Simulation summary

Compound, System, Functional, Remark, Result
gaseous Ga(NH2)(NHtBu)2⁻, "doublet, anion of: amidobis(tert-butylamido)gallium", ωB97X-D3(BJ), the ion is at best metastable, Ga Hirshfeld charge 0.17 e; Hirshfeld charge of the amido ligand -0.32 e; least positive Hirshfeld charge on one tert-butylamido ligand -0.44 e; most positive Hirshfeld charge on one tert-butylamido ligand -0.41 e; Hirshfeld spin population on the Ga atom 0.65; sum of Hirshfeld atomic spin populations over the amido ligand 0.11
gaseous GaCp3⁻, "doublet, anion of: tris(cyclopentadienyl)gallium", ωB97X-D3(BJ), -, Ga Hirshfeld charge 0.33 e; net charge on each Cp ligand from Hirshfeld population analysis -0.44 e; Hirshfeld spin population on the Ga atom 0.56; Hirshfeld spin population on each cyclopentadienyl ligand 0.15